Simulation summary

PBEsol on rescaled r2SCAN geometries gives interstitial Ar in W (space group Im-3m) (under 1 bar of Ar, if no compound forms) (remark: not checked against measurements; the small cell strains the interstitial, raising its energy) a log10 of the solubility in Ar atoms per host atom (100 °C) of -202.6, a log10 of the solubility in Ar atoms per host atom (400 °C) of -115.3 and a log10 of the solubility in Ar atoms per host atom (800 °C) of -74.8.